Simulation summary

Task: estimate the DFT-HSE06 result for ScSF (P4/nmm).
Answer: calculated band gap 1.64 eV